Calculated properties

Within r2SCAN on HSE06 geometries, Pt on C's site in C in Fd-3m (charge -2, spin 1, about C3v symmetry, nucleus: C with 4 C at 1.48 to 1.56 Å and 1 Pt at 2.52 Å, 2.52 Å from the atom with the most spin, mean of 3 alike) (remark: the ground state is unsure) is found to have a local spin population from Voronoi analysis of 0.019 electrons.

Within PBEsol, the band of the Hf-Cl stretch of Cl bonded to Hf (the lower in wavenumber of 2 such; one mode per cell) at the reacting site after the step N-H* + HfCl4 → N-HfCl3* + HCl on (10-10) surface of β-Si3N4 bearing 4.5 NH2 and 4.5 NH per square nanometer (in-plane cell area of 1.3 nm²) (remark: such values missed their lab check in r2SCAN+rVV10; the product may have lower forms; less sure, as it couples to atoms that were held) is found to have a harmonic vibrational wavenumber ν̃ of 302 cm-1.

Within r2SCAN, interstitial Co in InAl3As4 in P-43m (an ordered alloy) (remark: a lower state may be missing) is found to have a local magnetic moment on the Co atom in charge state 0, within its PAW sphere of 1.12 μB.

Mg on Ga's site next to N on As's site in zinc-blende GaAs in F-43m (charge -1, C3v symmetry, local vibrational mode: the 2nd highest of 3, mainly a stretch of Mg-N) was studied in PBEsol at r2SCAN's lattice, where its harmonic frequency calculated in the 64-atom host supercell with one k-point equals 483 cm-1.

The Be_Al-Mg_Al associate in wurtzite AlN (lowest-energy configuration for each charge state) was studied in r2SCAN (remark: not checked against measurements), where its P_min (q = -1, EF at VBM), lowest principal value of the elastic dipole tensor Pij (P > 0 for expansion) equals -8.0 eV, its intermediate principal value of the force dipole tensor (elastic dipole, positive for dilation of the crystal) in the -1 charge state, EF at the valence band top equals 6.0 eV and its highest principal component of the elastic dipole tensor, P_max (charge state -1, Fermi level at the valence band maximum, positive for expansion of the host) equals 6.4 eV.

Within LDA on r2SCAN+rVV10 geometries, a free-standing (101) film of 6 cation layers cut from anatase (I41/amd) TiO2 (2×1 cell, bare, doped with 1 Zn for Ti and 1 O vacancy per 39 Å² cell, dopants in the second cation layer) (remark: the same calculation in r2SCAN+rVV10 missed its lab check) is found to have an E_seg, energy with the dopant at the segregated site minus that with it at the film center of -0.148 eV per Zn.

Within r2SCAN+rVV10, a gain peak (mostly the O-H stretch of hydrogen-bonded OH bonded to two Hf) in the infrared difference spectrum (after less before, reacting groups only, field normal to the surface, 20 cm-1 line width) of the step O-H* + RuCp2 → O-Ru(C5H5)* + CpH on hydroxylated monoclinic HfO2(-111), with 2.3 terminal OH and 2.3 bridging OH per nm² (1.3 nm² cell) (remark: not checked against measurements; the product may have lower forms) is found to have an infrared intensity per cell of a single line as high as the gain peak of 20 km/mol.

Within r2SCAN, a Si dangling bond backed by two O and one Si near the SiO2/Si(001) interface (model 2) (0.9 Å into the amorphous SiO2 from interface 1, total charge -1, reaction: Si-H → bare Si + H in a nearby bond) (remark: one path at one site in one model; the bonds that change differ from those named; the same calculation in HSE06 missed its lab check) is found to have an energy of the final state relative to the neutral passivated site alone and an electron at the conduction edge of Si of 2.82 eV.